Computed values

Calculations on F on Te's site in free-standing monolayer 2H-WTe2 with r2SCAN+rVV10 (remark: not checked against measurements) yield a formation energy when neutral (from F2 gas and solid Te) of -1.04 eV.
With HSE06 hybrid DFT, we obtain for C substituting for S in free-standing monolayer 1T-SnS2 (remark: not checked against measurements) a formation energy when neutral (from graphite and α-S) of 5.00 eV.
Calculations on Co adatom on free-standing phosphorene with HSE06 hybrid DFT (remark: the same atoms are lower as another defect; a hybrid suits the metal reservoir poorly; not checked against measurements) yield a formation energy when neutral (from hcp Co) of 1.22 eV.
Calculations on Au atom adsorbed on the surface of a freestanding 1T-ZrS2 monolayer with HSE06 hybrid DFT (remark: depends on the cell's size; not checked against measurements) yield a formation energy when neutral (from fcc Au) of 1.98 eV.
Calculations on N on Se's site in free-standing monolayer 1T-PtSe2 with r2SCAN+rVV10 (remark: not checked against measurements) yield a formation energy when neutral (from N2 gas and solid Se) of 3.19 eV.
With rev-vdW-DF2, we obtain for a free-standing 2H-MoSe2 monolayer with one Mo atom replaced by vanadium and one H atom adsorbed beside it (remark: the same atoms are lower as another defect; not checked against measurements) a formation energy when neutral (from bcc V, H2 gas and bcc Mo) of 0.72 eV.
With rev-vdW-DF2, we obtain for a vacancy of S beside a vacancy of S in the same plane in free-standing monolayer MoSSe (Janus 2H) (remark: the same atoms are lower as another defect; not checked against measurements) a formation energy when neutral (from α-S) of 6.07 eV.
Calculations on an adsorbed oxygen atom on freestanding single-layer arsenene (β phase) with HSE06 hybrid DFT (remark: depends on the cell's size; not checked against measurements) yield a formation energy when neutral (from O2 gas) of -1.04 eV.
With rev-vdW-DF2, we obtain for Cl-for-Se substitution in a freestanding monolayer of GaSe (remark: not checked against measurements) a formation energy when neutral (from Cl2 gas and solid Se) of 0.68 eV.
Calculations on Ge_Sn in free-standing puckered monolayer SnS with rev-vdW-DF2 (remark: a lower bound, as the guest's own compounds aren't counted; not checked against measurements) yield a formation energy when neutral (Sn-rich, with Ge from diamond-structure Ge) of 0.40 eV and a formation energy when neutral (S-rich, with Ge from diamond-structure Ge) of -0.44 eV.
With HSE06 hybrid DFT, we obtain for substitutional Cl on the S site in a freestanding pentagonal PdS2 monolayer (remark: a hybrid suits the metal reservoir poorly; a lower bound, as the guest's own compounds aren't counted; not checked against measurements) a formation energy when neutral (S-rich, with Cl from Cl2 gas) of 0.74 eV and a formation energy when neutral (Pd-rich, with Cl from Cl2 gas) of 0.10 eV.
Calculations on Ir on Pt's site beside a vacancy of S in free-standing monolayer 1T-PtS2 with r2SCAN+rVV10 (remark: a lower bound, as the guest's own compounds aren't counted; not checked against measurements) yield a formation energy when neutral (Pt-rich, with Ir from fcc Ir) of 1.96 eV and a formation energy when neutral (S-rich, with Ir from fcc Ir) of 1.41 eV.
Calculations on Cd-for-Ga substitution in a freestanding monolayer of GaS with r2SCAN+rVV10 (remark: not checked against measurements) yield a formation energy when neutral (from hcp Cd and solid Ga) of 1.48 eV.
With HSE06 hybrid DFT, we obtain for B interstitial inside the layer of free-standing monolayer 2H-MoS2 (remark: the same atoms are lower as another defect; not checked against measurements) a formation energy when neutral (from α-B) of 3.66 eV.
With r2SCAN+rVV10, we obtain for Se-site As in free-standing 2H-WSe2 single layer (remark: depends on the cell's size; a carrier spreads over the cell; a lower bound, as the guest's own compounds aren't counted; not checked against measurements) a formation energy when neutral (W-rich, with As from solid As) of 0.93 eV and a formation energy when neutral (Se-rich, with As from solid As) of 1.74 eV.
Calculations on an adatom of Bi on free-standing monolayer h-BN with HSE06 hybrid DFT (remark: lacks dispersion, which matters here; not checked against measurements) yield a formation energy when neutral (from solid Bi) of 2.28 eV.